DFT results

O vacancy with added H and OH near the interface of Si4O5N2 on Si(001), 0.3 Å into the amorphous Si4O5N2 from interface 1 | r2SCAN meta-GGA (remark: one site in one model; a lower structure may be missing; its depth differs with its charge; not checked against measurements) | binding energy (positive if bound) relative to a free H atom and a free OH radical (charge 0 before and after) 6.92 eV | binding energy (positive if bound) relative to a free H atom and a free OH radical (Fermi level at the VBM of Si) 6.92 eV | binding energy (positive if bound) relative to a free H atom and a free OH radical (Fermi level at mid-gap of Si) 6.92 eV | binding energy (positive if bound) relative to a free H atom and a free OH radical (Fermi level at the CBM of Si) 6.92 eV